{"compound": "orthorhombic C6H14Ge3N2O6", "space_group": "P21212", "method": "r2SCAN+rVV10", "nearest neighbours (N–H) [Å]": 1.02, "nearest neighbours (H–C) [Å]": 1.09, "nearest neighbours (Ge–O) [Å]": 1.73}
{"compound": "tetragonal Mo1 Sn2", "space_group": "I4/mcm", "method": "r2SCAN", "states at Fermi level with spin-orbit coupling [per eV per atom]": 0.40}